HoRu2P2 in I4/mmm | PBEsol, quasi-harmonic to first order | average αL (PBEsol, 300–1000 K) 8.8 ×10⁻⁶ K⁻¹ | orientationally averaged linear TEC α at T = 300 K (GGA-PBEsol) 8.1 ×10⁻⁶ K⁻¹ | GGA-PBEsol mean Grüneisen coefficient at 300 K 1.83
La3Po4 in Cmmm | PBEsol, quasi-harmonic to first order | average αL (PBEsol, 300–1000 K) 12.0 ×10⁻⁶ K⁻¹ | orientationally averaged linear TEC α at T = 300 K (GGA-PBEsol) 11.7 ×10⁻⁶ K⁻¹ | GGA-PBEsol mean Grüneisen coefficient at 300 K 1.16 | (∂P/∂T)_V at 300 K from PBEsol 1.23 MPa/K
Mg2TiIr5B2 in P4/mbm | PBEsol, quasi-harmonic to first order | average αL (PBEsol, 300–1000 K) 8.1 ×10⁻⁶ K⁻¹ | orientationally averaged linear TEC α at T = 300 K (GGA-PBEsol) 7.4 ×10⁻⁶ K⁻¹ | GGA-PBEsol mean Grüneisen coefficient at 300 K 1.87 | (∂P/∂T)_V at 300 K from PBEsol 5.16 MPa/K
La5Cu4P4O4Cl2 in I4/mmm | PBEsol, quasi-harmonic to first order | average αL (PBEsol, 300–1000 K) 15.6 ×10⁻⁶ K⁻¹ | orientationally averaged linear TEC α at T = 300 K (GGA-PBEsol) 14.8 ×10⁻⁶ K⁻¹ | GGA-PBEsol mean Grüneisen coefficient at 300 K 1.77 | (∂P/∂T)_V at 300 K from PBEsol 3.87 MPa/K
Zr5CuSb3 in P6_3/mcm | PBEsol, quasi-harmonic to first order | average αL (PBEsol, 300–1000 K) 9.6 ×10⁻⁶ K⁻¹ | orientationally averaged linear TEC α at T = 300 K (GGA-PBEsol) 9.2 ×10⁻⁶ K⁻¹ | GGA-PBEsol mean Grüneisen coefficient at 300 K 1.76 | (∂P/∂T)_V at 300 K from PBEsol 3.50 MPa/K
Sc2Rh5GaB2 in P4/mbm | PBEsol, quasi-harmonic to first order | average αL (PBEsol, 300–1000 K) 9.4 ×10⁻⁶ K⁻¹ | orientationally averaged linear TEC α at T = 300 K (GGA-PBEsol) 8.5 ×10⁻⁶ K⁻¹ | GGA-PBEsol mean Grüneisen coefficient at 300 K 1.93 | (∂P/∂T)_V at 300 K from PBEsol 5.42 MPa/K
NaCl-type HoAs | PBEsol, quasi-harmonic to first order | average αL (PBEsol, 300–1000 K) 10.0 ×10⁻⁶ K⁻¹ | orientationally averaged linear TEC α at T = 300 K (GGA-PBEsol) 9.8 ×10⁻⁶ K⁻¹ | GGA-PBEsol mean Grüneisen coefficient at 300 K 1.44
ErCuSi in P6_3/mmc | PBEsol, quasi-harmonic to first order | average αL (PBEsol, 300–1000 K) 8.9 ×10⁻⁶ K⁻¹ | orientationally averaged linear TEC α at T = 300 K (GGA-PBEsol) 8.3 ×10⁻⁶ K⁻¹ | GGA-PBEsol mean Grüneisen coefficient at 300 K 1.12 | (∂P/∂T)_V at 300 K from PBEsol 2.49 MPa/K